We ran HSE12s on AgAlSnTe2S2 (C2) and found that its calculated band gap is 1.87 eV.
We ran MACE-MPA-0 (machine-learned potential) on Hf2MoAu (Fm-3m) and found that its bulk modulus is 175 GPa.
When Ru2Co2Ni (P2/m) ((001)-plane biaxial strain: -2%) is calculated with CHGNet 0.3.0 (machine-learned potential), the lowest optical phonon at the zone centre (negative if imaginary) is 15.48 cm⁻¹.
When NaLi2N9 (C2/m) is calculated with r²SCAN, the mean electronic relative permittivity is 2.582 and the long-wavelength refractive index (mean over directions) is 1.607.
When Ni2PtSe6 (R-3) is calculated with rVV10, the calculated band gap is 0.00 eV.
When Zn5Se4Te (I-4m2) (+2% biaxial strain in the (100) plane) is calculated with r²SCAN, the calculated smallest direct gap is 1.297 eV.
When LuBrI2 (P2_1/m) is calculated with r²SCAN+D3(BJ), the volume is 36.8 Å³ per atom.
We ran GGA-PBEsol on TaZrCrMo3 (R3m) and found that its formation energy is -0.03 eV per atom.
We ran r²SCAN on Y2ScAlN4 (Pmmm) and found that its calculated band gap is 0.82 eV.
When TaVNbRu (P4mm) is calculated with HSE, the elastic Debye temperature is 374.3 K.
We ran AM05 on BaCaW2O8 (I-4) (remark: doubtful) and found that its hole mass (harmonic mean over directions) is 2.463 m_e.
We ran Hartree-Fock on Ag2CdGeSeTe3 (Cm) and found that its volume is 34.9 Å³ per atom.